DFT results

We ran PBEsol on CsCuSiTe₂S (C222₁) and found that its bulk modulus is 13 GPa. We ran PBEsol on Cu16CdGa15Se16S15At (P1) and found that its shear modulus is 32 GPa and its Young's modulus is 83 GPa. When rhombohedral K₂Sn₂O₃ is calculated with the study of doping limits (r²SCAN+rVV10, against HSE06's band edges), the p-type doping limit above the valence-band top is -0.74 eV and the n-type doping limit below the conduction-band bottom is -0.03 eV. When BaPdSe (Cmcm) is calculated with r²SCANh, the volume is 27.8 Å³/atom. We ran r²SCAN on the (001) surface plane of Mn₂Al₂Si (P4/nmm) and found that its work function is 4.61 eV. We ran r²SCAN on the (102) surface plane of ordered In₀.₅Ga₀.₂₅Al₀.₂₅As (I4̄) and found that its surface energy is 0.67 J/m2. We ran r²SCAN on the (011) surface plane of ordered Cs₁.₈₇₅Na₀.₁₂₅PdI₂Cl₄ (Imm2) and found that its surface energy is 0.13 J/m2. When the (001) surface plane of wadsleyite (Mg₂SiO₄) (Imma) is calculated with r²SCAN, the surface energy is 1.53 J/m2. When rock-salt AgF (Fm-3m) is calculated with r²SCAN, the density is 7.07 g/cm³, the energy above competing phases is 20 meV/atom and the cohesive energy is 3.01 eV/atom. In experiments on it, the density is 7.076 g/cm³ (293 K) and the cohesive energy is 135.5 kcal/mol (NaCl type). We ran RPBE on pyrochlore-type Sc₂Si₂O₇ (compare: structure) and found that its band gap in RPBE is 3.77 eV. We ran r²SCAN+rVV10 on SrTh₅Sb₃ (Pm) and found that its bulk modulus is 68 GPa. When La3TiSb5 (P63/mcm) is calculated with r²SCAN+rVV10, the density is 7.15 g/cm³, the energy above competing phases is -17 meV/atom, the cohesive energy is 4.67 eV/atom and the states at Fermi level is 0.31 per eV per atom.